First-principles data

According to DFT (LDA), the (11-20) surface of ZnSiN2 in P3m1 (9.1 Å film) has an electron affinity of 4.0 eV.